Simulation summary

When tetragonal LaAg$_2$Al$_2$ intermetallic in I4/mmm is calculated with r2SCAN meta-GGA, the volume is 21.5 A^3/atom.

When cubic Ce$_3$CoSn intermetallic in Pm$\bar{3}$m is calculated with DFT (PBEsol), the E$_{form}$ is -0.29 eV per atom.

When trigonal Zr$_3$C$_2$N in P$\bar{3}$m1 is calculated with r2SCAN meta-GGA, the mean density of states in a window of roughly ±0.2 eV centred on E$_F$ is 0.167 states/eV per atom, the isotropic shear modulus μ (Hill approximation) is 181.8 GPa, the VRH Young's modulus is 435.5 GPa, the elastic constant C$_{11}$ is 484.1 GPa, the elastic constant C$_{12}$ is 120.1 GPa and the elastic constant C$_{13}$ is 119.9 GPa.

We ran DFT-LDA on monoclinic Pb$_2$SrO$_2$Br$_2$ in C2/m and found that its electron effective mass m* is 0.47 m_e.

We ran HISS+SOC on SrPbSb2O4Cl2 in Amm2 and found that its theoretical minimum direct energy gap is 4.025 eV, its direction-averaged hole mass m$_h$ (harmonic mean) is 2.479 m_e, its isotropic shear modulus μ (Hill approximation) is 28.97 GPa, its VRH Young's modulus is 74.01 GPa, its Poisson's ratio (Hill) is 0.278 and its isotropic aggregate V$_P$ is 3.958 km/s.

We ran r2SCAN meta-GGA on cubic Sr$_4$As (strontium arsenide) in Pm$\bar{3}$m (cell parameters taken from Ba$_4$As) and found that its direction-averaged Drude plasma frequency is 1.699 eV and its ρ × λ (directional average) is 33.11 10⁻¹⁶ Ω m².

When Zn6SeSTe4 in I222 (-2.4% (010) biaxial strain, out-of-plane dimension fixed) is calculated with HSE06 hybrid DFT, the theoretical energy gap is 1.31 eV.

We ran r2SCAN meta-GGA on monoclinic Sn$_2$Zn$_2$GeO$_8$ in C2 and found that its crystal density is 6.225 g/cm³, its average nearest-neighbor distance is 1.962 Å, its cell parameter a is 9.885 Å, its cell length b is 5.945 Å, its length of lattice vector c is 5.264 Å and its angle between the a and c axes of the conventional cell is 101.2 °.

We ran vdW-DF-cx on tetragonal Y$_2$MoO$_6$ (yttrium molybdenum oxide) in I$\bar{4}$2m and found that its theoretical minimum direct energy gap is 3.853 eV.

When tetragonal SrPbN$_2$ (strontium lead nitride) in I$\bar{4}$2d is calculated with PET-OMat-S+D3(BJ) (machine-learned potential), the volume is 18.4 A^3/atom.

When ScRhPt2 in P4/mmm (on the lattice of ScRhAu2) is calculated with TM, the mean density of states in a window of roughly ±0.2 eV centred on E$_F$ is 0.928 states/eV per atom and the mean carrier speed at the Fermi energy is 3.906 10⁵ m/s.

When tetragonal ordered FrNaTe$_{0.75}$Se$_{0.25}$ in I4mm (uniaxial strain ∥ [110]: +3%, transverse dimensions constant) is calculated with PET-MAD-S 1.6 (machine-learned potential), the softest optical mode frequency at q = 0 (negative if unstable) is 17.43 cm^-1.